Computed values

A Ga atom (bonded to 4 O at 1.85 to 1.97 Å) in low-density amorphous InGaZnO4 (5.24 g/cm³) (defect-free quenched configuration #1) was studied in r2SCAN (remark: such values missed their lab check; a learned potential made the glass), where its ⁷¹Ga quadrupolar coupling constant C_Q equals -22.0 MHz and its EFG asymmetry parameter η equals 0.67.